r2SCAN+rVV10 predicts that Rb3Np3SnS8 (space group R-3m) has a formation enthalpy of -1.64 eV/atom.